## clean (10-10)-oriented GaN surface, I atom (bonded to Ga of the surface) of reacted SiH2I2 (split into H2ISi (on Ga and N) and I (on Ga)), coverage 1.01 × 10¹⁴ cm⁻²
PBEsol ΔSCF on r2SCAN+rVV10 geometries results
remark: not checked against measurements; other products may be lower
core-level I 3d5/2 binding-energy shift (relative to I bonded to Si in gaseous SiH2I2): -2.07 eV

## (-111)-oriented monoclinic HfO₂ after surface hydroxylation (2.3 × 10¹⁴ terminal and 2.3 × 10¹⁴ bridging OH groups/cm²), I atom (bonded to Ti, and to Hf of the surface; one of 3 alike) of intact adsorbed TiI4, coverage 0.76 × 10¹⁴ cm⁻²
PBEsol ΔSCF on r2SCAN+rVV10 geometries results
remark: not checked against measurements; a bond of the surface opens
core-level I 3d5/2 binding-energy shift (relative to I bonded to Ti in gaseous titanium tetraiodide): -1.59 eV